First-principles data

According to HSE06, a gold atom occupying a gallium lattice site in InGaZnO₄ (space group P2/m, no. 10) (ordered cations, spin moment of 0 μB in the 0 charge state and 1 μB in the -1 charge state) has a generalised configuration coordinate offset ΔQ between the 0 and -1 charge states of 5.30 amu^½ Å and a largest shift in atomic position between the relaxed 0 and -1 charge states of 0.30 Å.

At the HSE06 level, B on Si's site next to C on O's site in α-quartz SiO2 (space group P3221) (charge -1, spin 1, about C1 symmetry, nucleus: B with 3 O at 1.47 Å and 1 C at 1.59 Å, part of the defect, 1.59 Å from the atom with the most spin) (remark: in a test radical the isotropic part was over 25% off the all-electron value) shows a smallest-magnitude principal value of the ¹¹B hyperfine tensor of -14.8 MHz, a principal ¹¹B hyperfine coupling constant with the second-largest absolute value of -20.9 MHz, a largest-magnitude principal value of A(¹¹B) of -21.6 MHz and a core-polarization contribution to the ¹¹B isotropic hyperfine coupling constant of 1.55 MHz.

According to r2SCAN+rVV10//rev-vdW-DF2, SiHBr2 adsorbed on Si-terminated C54-TiSi2(111) (remark: the same calculation in rev-vdW-DF2 missed its lab check) has a ΔE_f (vs. HBr(g), SiH₄(g), H₂(g)) of -2.39 eV.

At the HSE06 (partly with r2SCAN force constants) + T-matrix and Boltzmann transport level, a nitrogen atom occupying an oxygen lattice site in c-In₂O₃ (defect charge +3, 2S = 2, N in a relaxed off-centre position, n_def = 1×10²⁰ cm⁻³, phonon-carrier scattering not included) (remark: the same calculation in r2SCAN missed its lab check on dopants that give free carriers; the defect's scattering is probably a little low; leaves out scattering by the defect's spin or reorientation; rough, as an atom is too loosely held to be harmonic) shows a lattice thermal conductivity reduction at room temperature of 35 % and a 300 K thermal resistivity rise due to defects of 43 m K/kW.

At the r2SCAN+rVV10 level, the reaction Ru(tmm)(CO)3 → Ru(tmm)(CO)2* + CO (Ru(tmm)(CO)3 = tricarbonyl(trimethylenemethane)ruthenium) at a full inhibitor layer of butylamine (bound by BuNH2 → C4H11N*; 1.7 per nm²), less one molecule per cell, on NH₂/NH-terminated amorphous Si₃N₄ (4.3 NH₂/nm², 4.3 NH/nm²) (1.16 nm² supercell) (remark: an unconfirmed saddle; one patch of a glass that a learned potential made; other bonds change too; the slab has a lower form) shows a transition-state Bader charge of the reacting N atom of -1.52 e, a transition-state Bader charge of the reacting Ru atom of 0.89 e and a transition-state Bader charge of the reacting C atom of 1.09 e.

At the rev-vdW-DF2//r2SCAN+rVV10 level, the reaction GeCl4(g) → GeCl3* + Cl* (dissociative adsorption; GeCl3 goes to the Si atom and Cl to the Ge atom) at neighbouring atoms of two dimers in one row (bare Si and bare Ge) on hydrogen-passivated (2×1) reconstruction of the silicon (001) surface, outside the reaction site (2.36 nm² surface cell) (remark: r2SCAN+rVV10 missed its lab check on barriers; a lower path may exist) shows an activation energy from the adsorbed state of 0.10 eV, an E_TS − E(separated reactants) of -0.31 eV, a reverse barrier of 2.51 eV and an overall activation energy, largest rise from any state to a later one of 0.10 eV.

At the LAK on r2SCAN geometries level, B-doped SiGe (F-43m, 7.3×10²⁰ cm⁻³, 3.12% of Si sites substituted) (long-range-ordered alloy, regularly spaced neutral dopants, constrained to the pristine r2SCAN cell, no SO coupling) (remark: the same calculation in HSE06 missed its lab check) shows a computed doped-minus-undoped band gap difference using the host-like band edges of -0.014 eV.

At the harmonic transition-state theory on rev-vdW-DF2 level, the step in which adsorbed Ti(NH)Br and adsorbed H react to give adsorbed Ti(NH) and adsorbed HBr on N/Ti-terminated TiN(100) (remark: this method missed its lab check on barriers; freeing the products takes more than this barrier; only an estimate, as no saddle converged; a reactant or product has no intact minimum) shows a log10 of the forward reaction rate per site in s⁻¹ at unit coverages and 200 °C of -14.7, a log10 of the forward reaction rate per site in s⁻¹ at unit coverages and 300 °C of -9.7 and a log10 of the forward reaction rate per site in s⁻¹ at unit coverages and 400 °C of -6.1.

According to HSE06, Ga vacancy near the pseudomorphic Al₀.₅Ga₀.₅N/GaN(0001) interface (6.0 Å into Al₀.₅Ga₀.₅N from interface 2, the N-polarity (0001̄) surface of GaN adjoining Al₀.₅Ga₀.₅N, 4 N first neighbours) (remark: one site in one model) has an integrated spin density in charge state 0 of 3 μ_B, a minimum N–N distance across the vacancy (q = 0) of 3.47 Å and a Hirshfeld spin population of the most spin-polarized atom, N, charge state 0 of 0.64 μ_B.

At the PBEsol level, randomly placed Si atoms on Sc sites in ScSi (space group Cmcm) (6.2 per 100 lattice sites, or 12% of the Sc sites) (remark: many defects may have changed form on relaxing) shows a theoretical density of 3.35 g/cm^3 and a volumetric strain with respect to the ideal crystal with an equal number of sites (error bar of at least 0.5 percentage points) of -0.4 %.

According to LC-ωPBE-D3(BJ)/SMD//B3LYP-D4, the Si-H cleavage reaction between the HF₂⁻ anion and SiGe in aqueous media (cluster model: Si(GeH₃)₂(SiH₃)-H) (3 added explicit waters, c(etchant) = 1 mol/L, along the associative path) (remark: this method missed its lab check; the change with temperature is unreliable) has a log10 of the pseudo-first-order Eyring rate constant per bond in s⁻¹ at 80 °C and 1 mol/L etchant of -2.5.

At the r2SCAN+rVV10 with HSE06 band edges level, C on Sb's site in zinc-blende InSb (space group F-43m) (remark: this method missed its lab check) shows a most positive stable charge state of 0.00 e and a lowest charge state that is stable of -1 e.